Q: What does r²SCAN-D4//ωB97X-D3(BJ) give for H⁻ production by DEA to gas-phase AsH2(SiH3) with AsH(SiH3) as the neutral fragment (remark: not checked against measurements)?
A: The 0 K thermochemical threshold energy is 2.35 eV.